Simulation summary

NiO6SrTe(11-20) slab (P312, No. 149), 10.0 Å thin film | HSE06 hybrid DFT | mean NN distance 1.896 Å | slab thickness d between the centres of the outermost atoms 9.636 Å | shortest interatomic distance 1.691 Å
HfMg2Zn3, film with its surfaces parallel to the (101) planes, t_film ≈ 12 Å, surface ∥ parent {310}_cubic, outermost Mg → Ca | r2SCAN meta-GGA | density of states within about 0.2 eV of the Fermi energy 0.511 states/eV per atom
Rb2AuCuTe2, (100) film, about 8 Å thick (on the ordered crystal's own axes), with Tl for the outermost Rb | HSE06 hybrid DFT | calculated direct band gap 0.985 eV
WTiO4 (P21212), (100) surface, 11.6 Å film | DFT (PBEsol) | density of states within about 0.2 eV of the Fermi energy 0.385 states/eV per atom
C3Ti2Zr2(001) slab (C2/m, No. 12), 15.8 Å thin film | r2SCAN meta-GGA | mean NN distance 2.148 Å | slab thickness d between the centres of the outermost atoms 14.11 Å | shortest interatomic distance 2.030 Å
enargite AsCu3S4, Cu-site Sb (site 1 of 2), 1/12 substitution | r2SCAN meta-GGA | a 7.640 Å | b 6.485 Å | lattice parameter c 6.109 Å | average distance from the impurity site to the 4 nearest atoms 2.643 Å | volumetric strain based on volume per atom 4.516 %
AgIn3Ir2Y3 (P-62m, No. 189) | PET-OMat-S (machine-learned potential) (remark: without LO-TO splitting) | maximum zone-center phonon frequency (no LO-TO splitting) 174 cm^-1
Ga2Ni8Sb (C2/m, No. 12) | DFT (PBEsol) | Debye temperature derived from elastic moduli 380.5 K
Ni2SbSn (Pmmn, No. 59) | SevenNet-0 (machine-learned potential) | lowest optical phonon frequency at Γ (imaginary shown as negative) 55.38 cm^-1
ZnSc2SnN4 (Pm) | DFT (PBEsol) (remark: doubtful) | ε∞ (isotropic average) 7.283 | directionally averaged long-wavelength refractive index 2.699
Zr2AuGe2 (P4/mbm), (100) surface, 6.8 Å film | DFT-LDA | density of states within about 0.2 eV of the Fermi energy 0.753 states/eV per atom
Sc6RuCo (I4/mmm), (100) surface, 8.9 Å film | DFT (PBEsol) | calculated band gap 0.00 eV
Ga3N6Sc2Y (C2/m, No. 12), neutral Ga vacancy (site 1 of 2), 36-atom host supercell | DSH | calculated widest gap in the density of states around EF 1.634 eV | calculated ε(lowest unoccupied) − ε(highest occupied) 0.000 eV | largest local magnetic moment (spin contribution) 0.451 μB
Ag9BS6 (P1, No. 1), neutral Ag vacancy (site 9 of 9), 32-atom supercell, referenced to the pure elements | r2SCAN meta-GGA | ΔEf 0.50 eV
AuCo2CuSn4(10-10) slab (P-3m1, No. 164), 10.5 Å thin film | optB88-vdW | workfunction 4.45 eV
IrSrZn2 (R-3m, No. 166) | DFT (PBEsol) | Debye temperature derived from elastic moduli 198.7 K
AlCaO5Ta (C2/c, No. 15), Al-site Ge, 1/4 substitution | HSE06 hybrid DFT | calculated widest gap in the density of states around EF 4.956 eV | calculated ε(lowest unoccupied) − ε(highest occupied) 0.000 eV | total spin moment per cell 0.999 μB | largest local magnetic moment (spin contribution) 0.252 μB
AgPd4Sc3 (R-3m, No. 166), Pd-site Co (next to 3 Ag, 6 Pd and 5 Sc), 1/16 substitution | WC | density of states within about 0.4 eV of the Fermi energy 0.624 states/eV per atom
Ba2Mg4GaSn3 (P-4m2), neutral Ba interstitial, 30-atom cell | DFT-LDA | density of states within about 0.4 eV of the Fermi energy 0.262 states/eV per atom
B1 lead sulfide(110) slab, 12.5 Å thin film | DFT-LDA | CBM depth below vacuum 3.79 eV; vs experimental value: PbS (Fm-3m): electron affinity = 4.6 eV (300 K)
MgS2Zn(110) slab (I-42d, No. 122), 7.8 Å thin film | HSE06 hybrid DFT | calculated band gap 4.02 eV
PdPt3(0001) slab (P6_3/mmc, No. 194), 9.3 Å thin film | DFT (PBEsol) (remark: doubtful) | density of states within about 0.2 eV of the Fermi energy 1.841 states/eV per atom
CrW (P4/nmm, No. 129) | BLYP (remark: doubtful: it includes the strain energy of another functional's geometry) | enthalpy of formation 0.13 eV atom⁻¹
Ag2CaIn5 (Immm, No. 71), Ag-site Li, 1/6 substitution | DFT (PBEsol) | density of states within about 0.4 eV of the Fermi energy 0.321 states/eV per atom